Task: estimate the RPBE result for interstitial C at the 52.2° Σ75 asymmetric GB in bcc Mo with (3 -4 0)/(2 -11 10) planes (stability rank 3 (of 140 sites, from the most stable down) by ML interatomic potential, 0.67 solute atoms per nm² of area) (remark: not checked against measurements).
Answer: segregation energy from its most stable site in bulk Mo (negative if bound) -2.01 eV